First-principles data

- SiH3Cl adsorbed on hydroxylated α-Al2O3(0001), with 15.3 bridging OH per nm², coverage 0.73 per nm², intact: r²SCAN+rVV10 deformation energy of the surface 0.04 eV, deformation energy of the adsorbate 0.08 eV, interaction energy of the deformed adsorbate and surface -0.57 eV, nonlocal dispersion term of the adsorption energy -0.19 eV, zero-point energy change on adsorption 0.04 eV, highest harmonic wavenumber of the adsorbate 2281 cm-1